Calculated properties

We ran DFT-HSE06 on the Zn–Be complex (Zn_Al–Be_Al) in aluminium nitride (AlN) (in its lowest form at each charge) (remark: not checked against measurements) and found that its trace of the relaxation volume tensor for q = -1, EF at the VBM is 0.0 Å3, its relaxation volume ΔV_rel of the -1 charge state, Fermi energy at the conduction band edge is -7.0 Å3, its ∂E^f/∂ε_biax, (001) plane, tensile ε > 0, q = -1, EF = VBM is -135 meV/%, its strain sensitivity of the defect formation energy under [100] uniaxial tensile stress, signed minimum over orientations (q = -1, Fermi level at VBM) is -49 meV/% and its max. dE_f/dε over orientations (uniaxial stress ∥ [100], tensile ε > 0, q = -1, EF = E_VBM) is -45 meV/%.
We ran DFT-r2SCAN on Ar trapped at a vacancy in palladium (Pd) (Fm-3m) (Ar next to 12 Pd) (remark: run without spin, though r2SCAN would give the crystal moments; rough, from a coarse k-mesh) and found that its relaxation volume ΔV_rel is 8.7 Å3.
When the Zn–S complex (Zn_Si–S_Si) in elemental silicon (Si) (in its lowest form at each charge) is calculated with DD-r²SCAN, the trace of the relaxation volume tensor for q = +1, EF at the VBM is 1.3 Å3, the relaxation volume ΔV_rel of the +1 charge state, Fermi energy at the conduction band edge is -1.5 Å3, the (dE_f/dε_∥)_min over orientations, (001) biaxial strain, tension positive, q = +1, EF = E_VBM is -45 meV/%, the maximum dE_f/dε over defect orientations for biaxial tensile strain in the (001) plane, q = +1, EF at the VBM is 8 meV/%, the strain sensitivity of the defect formation energy under [110] uniaxial tensile stress, signed minimum over orientations (q = +1, Fermi level at VBM) is -34 meV/% and the max. dE_f/dε over orientations (uniaxial stress ∥ [110], tensile ε > 0, q = +1, EF = E_VBM) is 31 meV/%.
We ran DFT-r2SCAN on the vacancy–Si complex (V_In–Si_In) in indium monophosphide (InP) (in its lowest form at each charge) and found that its trace of the relaxation volume tensor for q = -2, EF at the VBM is -37.5 Å3, its relaxation volume ΔV_rel of the -2 charge state, Fermi energy at the conduction band edge is -64.8 Å3, its (dE_f/dε_∥)_min over orientations, (001) biaxial strain, tension positive, q = -2, EF = E_VBM is 117 meV/%, its maximum dE_f/dε over defect orientations for biaxial tensile strain in the (001) plane, q = -2, EF at the VBM is 159 meV/%, its strain sensitivity of the defect formation energy under [110] uniaxial tensile stress, signed minimum over orientations (q = -2, Fermi level at VBM) is 45 meV/% and its max. dE_f/dε over orientations (uniaxial stress ∥ [110], tensile ε > 0, q = -2, EF = E_VBM) is 79 meV/%.
When a Ni-on-Al substitution (Ni_Al) in rhombohedral lanthanum aluminium oxide (in its lowest form at each charge) is calculated with DFT-HSE06 (remark: rough, as the host's stress is far from linear; not checked against measurements), the Ω_rel at q = 0 is 2.2 Å3.
We ran DD-r²SCAN on the N–Mg complex (N_O–Mg_In) in bixbyite diindium trioxide (in its lowest form at each charge) (remark: not checked against measurements) and found that its trace of the relaxation volume tensor for q = +2, EF at the VBM is 4.1 Å3 and its relaxation volume ΔV_rel of the +2 charge state, Fermi energy at the conduction band edge is 15.5 Å3.
We ran HSEsol on the Li–Lu complex (Li_i–Lu_Hf) in baddeleyite-type hafnium(IV) oxide (in its lowest form at each charge) (remark: not checked against measurements) and found that its trace of the relaxation volume tensor for q = +1, EF at the VBM is 7.2 Å3 and its relaxation volume ΔV_rel of the +1 charge state, Fermi energy at the conduction band edge is 9.1 Å3.
We ran DFT-r2SCAN on the vacancy–Mg complex (V_O–Mg_Hf) in ordered Hf0.5Zr0.5O2 (Pc) (an ordered alloy, in its lowest form at each charge) (remark: not checked against measurements) and found that its trace of the relaxation volume tensor for q = -2, EF at the VBM is -0.9 Å3, its relaxation volume ΔV_rel of the -2 charge state, Fermi energy at the conduction band edge is -5.1 Å3, its ∂E^f/∂ε_biax, (001) plane, tensile ε > 0, q = -2, EF = VBM is 14 meV/% and its formation energy strain slope, uniaxial tension ∥ [100], q = -2, EF − E_VBM = 0 is 47 meV/%.
When Fe in an interstitial position (Fe_i) in hafnon (hafnium(IV) silicate) (in the lowest form on its migration path) is calculated with DFT-r2SCAN (remark: not checked against measurements), the trace of the relaxation volume tensor for q = +3, EF at the VBM is 11.9 Å3 and the relaxation volume ΔV_rel of the +3 charge state, Fermi energy at the conduction band edge is 23.8 Å3.
When Be in an interstitial position (Be_i) in θ-aluminum(III) oxide (C2/m) (in the lowest form on its migration path) is calculated with DFT-HSE06 (remark: a rival form or path lies close; not checked against measurements), the trace of the relaxation volume tensor for q = +2, EF at the VBM is 5.5 Å3 and the relaxation volume ΔV_rel of the +2 charge state, Fermi energy at the conduction band edge is 20.1 Å3.
When the Be–As complex (Be_Ga–As_N) in gallium mononitride (GaN) (in its lowest form at each charge) is calculated with DFT-HSE06 (remark: not checked against measurements), the trace of the relaxation volume tensor for q = -1, EF at the VBM is 9.7 Å3, the relaxation volume ΔV_rel of the -1 charge state, Fermi energy at the conduction band edge is 3.6 Å3, the ∂E^f/∂ε_biax, (001) plane, tensile ε > 0, q = -1, EF = VBM is -160 meV/%, the strain sensitivity of the defect formation energy under [100] uniaxial tensile stress, signed minimum over orientations (q = -1, Fermi level at VBM) is -66 meV/% and the max. dE_f/dε over orientations (uniaxial stress ∥ [100], tensile ε > 0, q = -1, EF = E_VBM) is -30 meV/%.
When the Sn–S complex (Sn_Ga–S_As) in gallium monoarsenide (GaAs) (in its lowest form at each charge) is calculated with DFT-r2SCAN (remark: the pair may not be bound), the trace of the relaxation volume tensor for q = +2, EF at the VBM is 12.6 Å3, the relaxation volume ΔV_rel of the +2 charge state, Fermi energy at the conduction band edge is 48.1 Å3, the ∂E^f/∂ε_biax, (001) plane, tensile ε > 0, q = +2, EF = VBM is -65 meV/%, the strain sensitivity of the defect formation energy under [110] uniaxial tensile stress, signed minimum over orientations (q = +2, Fermi level at VBM) is -33 meV/% and the max. dE_f/dε over orientations (uniaxial stress ∥ [110], tensile ε > 0, q = +2, EF = E_VBM) is -31 meV/%.